Sn₃Zn₂O₈ [P6₃mc]; DFT (r2SCAN); static dielectric constant 10.8